Computed values

- Nb6AlSb (space group Pm-3), +1% uniaxial strain along [111]: DFT (PBEsol) density of states within about 0.2 eV of the Fermi level 1.324 states/eV per atom, energy relative to the unstrained cell 0.637 meV/atom, uniaxial stress, positive in tension 1.209 GPa
- orthorhombic GeNi2Si (space group Pmc2_1), -1.5% uniaxial strain along [010], other dimensions held: DFT (PBEsol) density of states within about 0.2 eV of the Fermi level 0.262 states/eV per atom, energy relative to the unstrained cell 2.002 meV/atom, uniaxial stress, positive in tension -3.399 GPa
- rhombohedral CSi7 (space group R3), -1.5% uniaxial strain along [11-20]: DFT (r2SCAN) density of states within about 0.2 eV of the Fermi level 0.117 states/eV per atom
- fluorite-type cobalt disilicide, -2% biaxial strain in the (001) plane: DFT (LDA) density of states within about 0.2 eV of the Fermi level 0.328 states/eV per atom, mean Fermi velocity 7.660 10⁵ m/s, energy relative to the unstrained cell 7.892 meV/atom, mean in-plane stress, positive in tension -5.031 GPa
- rhombohedral Hf3N4Ti (space group R-3m), +1.6% biaxial strain in the (10-10) plane: DFT (PBE) density of states within about 0.2 eV of the Fermi level 0.338 states/eV per atom, energy relative to the unstrained cell 8.740 meV/atom, mean in-plane stress, positive in tension 7.863 GPa
- orthorhombic PtSi2Zr (space group Pmn2_1): DFT (PBE) density of states within about 0.2 eV of the Fermi level 0.278 states/eV per atom
- AgCu2AuSn2 (space group I4mm), -1% biaxial strain in the (100) plane: DFT (PBE) density of states within about 0.2 eV of the Fermi level 0.338 states/eV per atom, energy relative to the unstrained cell 1.790 meV/atom, mean in-plane stress, positive in tension -1.459 GPa
- Na3Bi2 (space group C2/c): DFT (PBE) density of states within about 0.2 eV of the Fermi level 0.322 states/eV per atom
- trigonal HfN3Zr2 (space group P-3m1): vdW-DF-cx density of states within about 0.2 eV of the Fermi level 0.292 states/eV per atom
- hexagonal tantalum diboride, -0.75% biaxial strain in the (0001) plane: DFT (LDA) density of states within about 0.2 eV of the Fermi level 0.306 states/eV per atom, mean Fermi velocity 9.302 10⁵ m/s, energy relative to the unstrained cell 1.820 meV/atom, mean in-plane stress, positive in tension -4.602 GPa
- orthorhombic Cu3Se2 (space group Cmm2), -3.6% biaxial strain in the (001) plane, other dimensions held: DFT (r2SCAN) density of states within about 0.2 eV of the Fermi level 0.777 states/eV per atom, energy relative to the unstrained cell 26.12 meV/atom, mean in-plane stress, positive in tension -7.009 GPa
- Fe2C (space group Pnnm), spins alternating (001) planes: DFT (PBEsol) density of states within about 0.2 eV of the Fermi level 0.896 states/eV per atom, largest spin moment on one atom 1.292 μB, energy relative to the ferromagnetic start 80.94 meV per Fe atom
- trigonal AlGa3N3P (space group P3m1): SCAN density of states within about 0.2 eV of the Fermi level 0.054 states/eV per atom
- monoclinic AgCuZr4 (space group C2/m): DFT (r2SCAN) density of states within about 0.2 eV of the Fermi level 0.608 states/eV per atom
- InTe (space group P63/mmc): DFT (LDA) density of states within about 0.2 eV of the Fermi level 0.341 states/eV per atom
- Hf3Zr3Al2N2 (space group Amm2), +3.6% biaxial strain in the (100) plane, other dimensions held: DFT (PBE) density of states within about 0.2 eV of the Fermi level 0.519 states/eV per atom
- cubic La2MnO6Ru (space group Fm-3m): DFT (r2SCAN) density of states within about 0.2 eV of the Fermi level 0.399 states/eV per atom, spin polarisation near the Fermi level -32.13 %, largest spin moment on one atom 2.870 μB
- ScTaP2 (space group P-3m1): DFT (PBE) density of states within about 0.2 eV of the Fermi level 0.323 states/eV per atom
- trigonal CHfW (space group P3m1): revPBE density of states within about 0.2 eV of the Fermi level 0.324 states/eV per atom, mean Fermi velocity 2.278 10⁵ m/s
- orthorhombic FeNiPdPt (space group Pmmm), +1% uniaxial strain along [001]: DFT (PBE) density of states within about 0.2 eV of the Fermi level 0.835 states/eV per atom, mean Fermi velocity 3.054 10⁵ m/s, spin polarisation near the Fermi level -57.91 %, largest spin moment on one atom 3.155 μB, energy relative to the unstrained cell 0.724 meV/atom, uniaxial stress, positive in tension 1.667 GPa
- ZrTaMo2Si4 (space group Pmm2): DFT (r2SCAN) density of states within about 0.2 eV of the Fermi level 0.526 states/eV per atom
- tetragonal Cl2EuO2Zr (space group P4mm): DFT (r2SCAN) (remark: doubtful) density of states within about 0.2 eV of the Fermi level 0.460 states/eV per atom, spin polarisation near the Fermi level 81.56 %
- rhombohedral BiLaO6Ti2 (space group R32), at 7.5 GPa: revPBE density of states within about 0.2 eV of the Fermi level 0.378 states/eV per atom
- A15 trivanadium silicide: WC density of states within about 0.2 eV of the Fermi level 1.545 states/eV per atom